Simulation summary

With r2SCAN, we obtain for Sr2RuNbO6 (P4/mmm, #123) (remark: doubtful: it includes the strain energy of another functional's geometry) an enthalpy of formation of -2.70 eV/atom.